Simulation summary

Q: What does r2SCAN give for Ca<sub>6</sub>MgCu<sub>22</sub> (Fm-3m, No. 225)?
A: The density is 6.02 g/cm³, the energy above competing phases is 26 meV/atom, the cohesive energy is 3.53 eV/atom and the states at Fermi level is 0.33 per eV per atom.

Task: estimate the r2SCAN result for Tl<sub>2</sub>HfO<sub>3</sub> (Cmcm, No. 63).
Answer: density 9.41 g/cm³, energy above competing phases 93 meV/atom and cohesive energy 5.32 eV/atom

Task: estimate the r2SCAN result for Ca<sub>2</sub>MoRe<sub>2</sub>O<sub>12</sub> (C2/c, No. 15).
Answer: mean surface energy of the equilibrium shape 0.30 J/m², share of the equilibrium shape on its main form of face 68 %, flatness of the equilibrium shape 1.55, elongation of the equilibrium shape 1.23 and formation energy of a 5 nm particle -2.306 eV per atom

Q: What does r2SCAN+rVV10 give for Ba7W5O21 (P-3m1)?
A: The density is 8.04 g/cm³, the energy above competing phases is 22 meV/atom, the cohesive energy is 6.49 eV/atom and the states at Fermi level is 0.15 per eV per atom.

Task: estimate the r2SCAN0 result for Mg<sub>15</sub>BeO<sub>16</sub> (P4<sub>2</sub>/mmc, No. 131).
Answer: density 3.55 g/cm³ and energy above competing phases 790 meV/atom

Task: estimate the r2SCAN, against HSE06's band edges result for Zn on Ga's site in KNaGa2O4 (Pc).
Answer: defect's acceptor level, above the valence-band top 1.98 eV and defect's deepest level, from the nearer band edge 1.98 eV

Q: What does r2SCAN give for Mn<sub>8</sub>CoNi<sub>3</sub>Al<sub>4</sub> (P-43m, No. 215)?
A: The largest atomic moment is 3.58 μB, the magnetisation is 0.21 T, the size of the spin polarisation at Fermi level is 3 % and the lead of parallel spins over the best other order is -116 meV per magnetic atom.

Task: estimate the r2SCAN result for Hf<sub>4</sub>V<sub>2</sub>O (Fd-3m, No. 227).
Answer: net magnetic moment 0.0 μB/atom